formula; symmetry; system; method; remark; result
bare Ta(110); -; band of the C-H stretch of CH bonded to two C and Ta (one mode per cell) at the reacting site after the step RuCp2 → Ru(C5H5)* + C5H5*, 1.2 nm² cell; GGA-PBEsol; "such values missed their lab check in r2SCAN+rVV10; the product may have lower forms"; vibrational frequency in the harmonic approximation 3123 cm⁻¹
ZnTe:Sb (F-43m, N_Sb = 5.6×10²⁰ cm⁻³, 3.12% of Te sites); -; ordered doping with neutral centers, lattice parameters constrained to undoped r2SCAN+rVV10 values, excluding spin-orbit coupling; TASK on r2SCAN geometries; the same calculation in HSE06 missed its lab check; computed change in Eg with doping (host-like valence edge to host-like conduction edge) -0.114 eV
aqueous Ge–O bond-breaking reaction between H2O and Ge(OH)3-OSiH3 (a molecular model of the oxide of SiGe); -; 1 additional explicit water molecule(s), neat water, associative pathway; B3LYP-D4/C-PCM; this method missed its lab check; Gibbs free energy at 25 °C of the upper point relative to the lower point (points taken from the ωB97M-V barrier) 78.2 kJ mol⁻¹
defect complex of an oxygen vacancy and an added hydrogen atom near the a-HfO2/a-SiO2 heterointerface (model 2); -; at a depth of 1.0 Å in amorphous HfO2 from interface 1; HISS; "one site in one model; the passivant doesn't stay bonded at the defect; a nearby site is lower; a lower state of another sort isn't counted; its depth differs with its charge; the same calculation in HSE06 missed its lab check"; Et − Ev (+3/+1), a-HfO2 3.37 eV
V_Ge near the HfO2/Ge(001) interface; -; on the Ge side, 1.8 Å from interface 1 (HfO2 on the top (001) face of Ge), site with 4 Ge nearest neighbors; HSE06 hybrid DFT; one site in one model; "total spin magnetization in charge state -3 1 μB; smallest Ge-Ge interatomic distance across the vacant site (charge state -3) 3.05 Å; peak single-atom spin from Hirshfeld population analysis, on Ge, in the -3 charge state 0.14 μB"
Co substituting for Al at the Σ5 (210)[001] symmetric tilt grain boundary in NiAl with the CsCl structure; -; most favorable segregation site, 1 solute per 0.73 nm²; r2SCAN meta-GGA; -; "shortest Co–Ni interatomic distance involving the solute 2.51 Å; shortest Co–Al interatomic distance involving the solute 2.64 Å; Bader charge of the Co solute -0.29 e; Hirshfeld-projected local moment on the Co impurity atom 1.77 μB; Co solute Voronoi volume 13.5 Å3"
O3 adsorbed on Ir(211) precovered with 1.6 (EtCp) per nm²; -; 1.82 nm² cell; rev-vdW-DF2; "includes a transfer of charge that depends on the cell, and is probably overstated; an adsorbed state may be short-lived; only a state on top of the layer, and a chemisorbed one may have been missed; it may split as it lands"; longest O-O bond length in the adsorbate 1.33 Å
non-crystalline In–Ga–Zn oxide with [In]:[Ga]:[Zn] = 3:1:1; -; "Zn atom (with a share of the trapped electrons; neighbours O at 2.07, 2.14, 2.19 and 2.27 Å; nearest metal Zn at 2.73 Å; 1.46 Å from the defect) at an O vacancy (charge 0; the missing O was bonded to 2 In and 2 Zn; nearest metals Zn at 1.4 Å, Zn at 1.5 Å, In at 2.4 Å, In at 2.6 Å and Zn at 3.6 Å)"; HSE06 ΔSCF on r2SCAN geometries; "not checked against measurements; a learned potential made the glass"; Zn 2p core-level binding energy shift relative to the Zn average in the defect-free film 0.33 eV
non-crystalline In–Ga–Zn oxide with [In]:[Ga]:[Zn] = 2:3:1; -; "In atom (bonded to 5 O; 3.14 Å from the defect) at interstitial H (charge -1; as a hydroxyl; nearest metals Ga at 2.4 Å, Ga at 2.8 Å, Zn at 2.8 Å, In at 2.9 Å and In at 3.1 Å)"; HSE06 on r2SCAN geometries; "such values missed their lab check, which had only other elements; a learned potential made the glass; it may ionize in a larger cell; metals trap two of the electrons, and in HSE06 such forms are almost never as stable as charge +1; includes a lasting rearrangement of the glass"; QCC C_Q for In-115 136 MHz
ZrO2 with the monoclinic P21/c structure, N incorporated on 3.12% of anion sites, O-site vacancies (1.56%) providing charge compensation; -; Zr32O61N2 supercell in its lowest-energy orientation, clamped to the -2% biaxially strained (001) plane of the polar phase; r2SCAN+rVV10; not checked against measurements; energy difference from the polar Pca2_1 film, E − E_film(Pca2_1) -28.7 meV per formula unit
RuF2 adsorbed on Al/Ru-terminated RuAl(110); -; -; rev-vdW-DF2; -; "net Bader charge of the adsorbate -1.21 e; adsorbate-induced work function change, one adsorbate per 1.01 nm² -0.04 eV; highest harmonic wavenumber of the adsorbate 451 cm⁻¹"
decomposition of adsorbed Ta(CH3O)2(NH2) to adsorbed Ta(CH3O)2(NH) and adsorbed H on the nitrogen-terminated (10-11) face of ε-TaN; -; -; r2SCAN+rVV10//rev-vdW-DF2; "the same calculation in rev-vdW-DF2 missed its lab check; the barrier may be too low, as DFT didn't follow the whole path"; activation barrier relative to the adsorbed reactant 0.66 eV
an In vacancy near the interface of pseudomorphic In0.5Ga0.5As on InP(001); -; 2.2 Å into the In0.5Ga0.5As from interface 1, at a site bonded to 4 As, Fermi level at the VBM of In0.5Ga0.5As, against tetragonal In; HISS; "one site in one model; a nearby site is lower; a lower state of another sort isn't counted; a hybrid's energy for a metal is a doubtful reference; not checked against measurements"; E_form(q = -3) 5.93 eV
a shorted capacitor of polar (Pca21) ZrO2 (001) between W(110) electrodes; -; 8 cation planes thick, bcc W strained to fit the film, abrupt single-domain model, polarization counted from cubic fluorite, with 1/2 F added for each outermost cation at its top interface, polarized away from the top interface; TASK on r2SCAN+rVV10 geometries; the same calculation in HSE06 missed its lab check; "electron injection barrier at the electrode from which the polarization points away 1.57 eV; n-type Schottky barrier with polarisation pointing towards the interface 2.23 eV; hole injection barrier at the electrode from which the polarization points away 3.55 eV; φBp at the interface where P points from the film into the electrode 2.90 eV"
reaction Al(C2H5)2(acac)* → Al(C2H5)2* + acac* on Al/Cu-terminated η2-CuAl(001) (axes b < c < a); -; acac: acetylacetonate; rev-vdW-DF2; "this method missed its lab check; no saddle, and the path may rise further"; "energy barrier of the proposed pathway from the adsorbed reactant 1.39 eV; apparent barrier along the proposed path, referenced to the gas-phase reactant -0.89 eV"
gaseous Se(vinyl); -; name: vinylselenium; binary-encounter-Bethe (BEB) theory on Hartree-Fock orbitals with an ωB97M-V threshold; this method missed its lab check; peak value of the total electron ionisation cross-section Q_ion 8.89 Å²
amorphous In-Zn oxide (In:Zn = 5:1); -; "O atom (bonded to 3 In and 2 Zn; 3.97 Å from the defect) at two interstitial H from a split H2 (charge 0; as one H on metal and a hydroxyl; the metals nearest to either H are In at 1.8 Å, Zn at 2.3 Å, In at 2.6 Å, In at 2.8 Å and In at 3.2 Å)"; LAK on r2SCAN geometries; "such values missed their lab check; a learned potential made the glass"; NQCC C_Q for ¹⁷O 1.70 MHz
osmium adatom on rhodium (100); -; -; r2SCAN+rVV10; -; "shortest adatom–Rh bond length at the global-minimum site 2.41 Å; adsorption height at the most stable site, measured from the clean surface's topmost atom 1.51 Å; Bader charge q in the most favorable site 0.10 e; unsigned Hirshfeld spin moment of the adatom in its ground-state adsorption site 1.25 μB"
dissociation of adsorbed Si3H8 into SiH3SiHSiH3* and H* on Si-terminated WSi2(112) (tetragonal phase) bearing 9.6 CO per nm²; -; lateral cell area: 1.24 nm²; optB88-vdW//rev-vdW-DF2; "the same calculation in rev-vdW-DF2 missed its lab check on clean surfaces' barriers; the layer has a lower arrangement that the search missed; the surface itself rearranges; counts from the reactant's rearranged layer; the top may be too high, as its layer is in a higher form than the reactant's; the search may have missed a lower arrangement of the layer; may include a further rebuilding of the surface; the layer is metastable; the top lies below the separated reactants or products"; "transition-state energy relative to the gas-phase reactant 0.87 eV; difference in gas-referenced transition-state energy between the covered and clean surfaces (covered − clean) 1.11 eV"
La,Nb-codoped polar orthorhombic HfO2 (Pca2₁) with 6.25% La and 6.25% Nb on the cation sites; -; (001) film, +2% biaxial strain, one Hf28La2Nb2O64 SQS, lowest-barrier unconstrained switching path found, 32 f.u.; r2SCAN meta-GGA; "not checked against measurements; the path passes a structure below both polar states"; ΔEsw (switching barrier) 1.4 meV per formula unit
β-Si3N4(0001) with surface densities of 6.0 nm⁻² for NH2 and 6.0 nm⁻² for NH; -; band of the symmetric N-H stretch of hydrogen-bonded NH2 bonded to Hf and Si (one mode per cell) at the reacting site after the step N-H* + HfI4 → N-HfI3* + HI, A_cell = 1.5 nm²; rev-vdW-DF2; "such values missed their lab check in r2SCAN+rVV10; the product may have lower forms"; vibrational frequency in the harmonic approximation 3289 cm⁻¹
non-crystalline In–Ga–Zn oxide with [In]:[Ga]:[Zn] = 1:2:1; -; "Ga atom (bonded to 4 O; 3.04 Å from the defect) at an O vacancy (charge +2; the missing O was bonded to 2 Ga and 1 Zn; nearest metals Zn at 2.1 Å, Ga at 2.3 Å, Ga at 2.9 Å, Ga at 3.0 Å and Zn at 3.7 Å)"; r2SCAN meta-GGA; "such values missed their lab check; a learned potential made the glass"; "NQCC C_Q for Ga-71 31.9 MHz; EFG asymmetry parameter η 0.24"
α-quartz SiO2(0001) with a geminal silanol surface concentration of 9.7 × 10¹⁴ cm⁻²; -; "surface O atom (bonded to Si; accepting an H bond from N, accepting an H bond from O; level with the adsorbate-free surface's top heavy atom) beside reacted HNEt2 (turned into C4H12N (with H from the slab, with no bond to the surface)), θ = 0.70 nm⁻²"; r2SCAN on r2SCAN+rVV10 geometries; other products may be lower; "Q_Bader of O (ground state) -1.50 e; Bader atomic charge q(O) in the core-hole final state, hole charge counted -0.84 e"
the reaction SiH3CH3* → CH3* + SiH3* on Si-terminated tetragonal MoSi2(112) precovered with 12.1 O per nm²; -; 1.24 nm² cell; r2SCAN+rVV10//rev-vdW-DF2; "the same calculation in rev-vdW-DF2 missed its lab check on clean surfaces' barriers; the surface itself rearranges; the layer rearranges into a higher form than its reference, and a lower one may exist; the layer has a lower arrangement that the search missed; may include a further rebuilding of the surface; only an estimate, as no saddle converged"; transition-state energy relative to the separately adsorbed products 2.00 eV
pristine m-ZrO2(-111) surface; -; "band of the rock of CH3 bonded to N (the highest in wavenumber of 3 such; one mode per cell) at the reacting site after the step SiMe3(NMe2) → SiMe3* + NMe2*, A_cell = 1.3 nm²"; GGA-PBEsol; "such values missed their lab check in r2SCAN+rVV10; the product may have lower forms"; vibrational frequency in the harmonic approximation 1153 cm⁻¹
(101) ZnF2; -; reaction Zn(acac)* + F* + Hacac(g) → Zn(acac)2* + HF(g) at a top Zn atom (originally bonded to 5 F), A = 1.32 nm² per surface cell; rev-vdW-DF2//r2SCAN+rVV10; "not checked against measurements; a state may be metastable"; energy change on ligand uptake -0.08 eV
sapphire (Al2O3); -; La_{Al}–Ca_{Al}, net charge -1 e; r2SCAN meta-GGA; such values missed their lab check, which had only other elements; "Al 2p XPS binding energy shift from the pristine host (initial-state approximation, one atom 2.5 Å away from the defect center) -0.58 eV; Al 2p XPS binding energy shift from the pristine host (initial-state approximation, one atom 4.1 Å away from the defect center) -0.58 eV"
otherwise uncovered (110) surface of AlSb; -; "reaction C2H5* → H* + C2H4(g) (β-hydride elimination; the group's β H atom goes to a surface Sb atom that is bonded to its site) at two bonded surface atoms (Al-C2H5 and bare Sb), lateral cell area of 1.61 nm²"; transition-state theory on r2SCAN+rVV10; "not checked against measurements; the products lie above the transition state"; "log10 of the rate constant in s⁻¹ at 400 °C 0.6; log10 of the rate constant in s⁻¹ at 550 °C 2.9; log10 of the rate constant in s⁻¹ at 700 °C 4.4"
rutile TiO2 codoped with 1 Gd_Ti and 1 Ta_Ti per 16 f.u.; -; lowest-energy config. found, zero-stress cell, s.g. Cm, ideal-rutile axes a ≤ b, monodomain, const. strain, 0 K; GGA-PBEsol; "the same calculation in r2SCAN+rVV10 missed its lab check; the rutile cell can't hold a distortion that may lower it; functionals disagree on how polar it is; the cell is polar, so this may be a frozen ferroelectric's response; undoped rutile TiO2 comes out much too soft"; "average static dielectric constant 222; static dielectric tensor component εaa 233; εb(0) 233; static permittivity parallel to the c axis 200"
CuAl2; I4/mcm; scandium diffusing by the vacancy mechanism, Al-site species + V_Al pair, chemical-potential range cut off by elemental precipitation or spontaneous vacancies, stability against other compounds not imposed; RPBE on r2SCAN geometries; "the same calculation in r2SCAN missed its lab check; an upper bound; diffusion in real samples may be far faster"; "activation energy of diffusion with equilibrium vacancies, Cu-rich 1.61 eV; activation energy of diffusion with equilibrium vacancies, Al-rich 1.83 eV"
gas-phase formation of MoO(CH3O)2Cl2 and HCl from MoO(CH3O)Cl3 and CH3OH by protonolysis; -; -; transition-state theory with Eckart tunneling on ωB97M-V//ωB97X-D3(BJ); this method missed its lab check on rates; "common logarithm of the limiting high-pressure reaction probability per collision at 100 °C -5.4; common logarithm of the limiting high-pressure reaction probability per collision at 200 °C -5.4; common logarithm of the limiting high-pressure reaction probability per collision at 300 °C -5.4; common logarithm of the limiting high-pressure reaction probability per collision at 400 °C -5.3"
amorphous gallium zinc oxide with an atomic Ga:Zn ratio of 1:5; -; "O atom (neighbours Ga at 1.83 Å (which has 4 O), Zn at 1.93 Å (4 O), Zn at 2.03 Å (4 O), Zn at 2.06 Å (3 O); 2.45 Å from the defect) at an O vacancy holding one H (charge +1; as H on metal; the missing O was bonded to 1 Ga and 2 Zn; nearest metals Zn at 1.7 Å, Zn at 1.9 Å, Ga at 2.4 Å, Zn at 2.8 Å and Zn at 2.8 Å)"; r2SCAN meta-GGA; "such values missed their lab check; a learned potential made the glass"; "NQCC C_Q for ¹⁷O -2.93 MHz; EFG asymmetry parameter η 0.26"